Calculated properties

crystal; space group; functional; result
rhombohedral As₂Se₃; R-3m; r2SCAN+D4; magnetic moment 0.0 μB per atom
cubic TaPd₂Se₄; Fd-3m; r2SCAN+rVV10; volume 22 Å³ per atom